Computed values

Q: What does PBE0 give for tetragonal SnSi2(101) surface (No. 141) (slab thickness 12.0 Å, H-passivated)?
A: The calculated smallest valence-to-conduction band gap at the same k-point is 1.950 eV.

Task: estimate the rSCAN result for a 2D sheet of rhombohedral SnSb2Te4 (No. 166) (1-layer slab).
Answer: calculated band gap E_g 0.82 eV

Q: What does PET-OMat-S (machine-learned potential) give for cubic ordered Sn0.375Si0.625 (No. 215)?
A: The bulk modulus B is 61 GPa.

Task: estimate the PBEsol result for δ-TiN(001) surface (16.8 Å thin film).
Answer: mean density of states in a window of roughly ±0.2 eV centred on E_F 0.408 states/eV per atom

Task: estimate the SevenNet-l3i5 (machine-learned potential) result for the (110) surface of BN (F-43m) (7.6 Å film).
Answer: surface energy per unit area 2.20 J/m²

Task: estimate the PBE result for a zinc dopant on a gallium site in zinc-blende GaAs (No. 216) (1 of 16 replaced).
Answer: calculated largest energy gap near the Fermi level 0.209 eV and calculated energy gap between occupied and unoccupied states 0.000 eV
When undoped GaAs (sphalerite, F-43m) is measured, the band gap is 1.43 eV (at Γ).

Task: estimate the r2SCAN result for monoclinic In3AlSc2N6 (No. 8).
Answer: ΔE_f -0.89 eV/atom

Q: What does rev-vdW-DF2 give for a neutral tellurium-on-platinum antisite defect in trigonal MoPtSe3Te (No. 156) (cell size N_atoms = 24)?
A: The mean outward NN displacement Δr around the defect is 0.202 Å and the max. displacement of host atoms is 0.205 Å.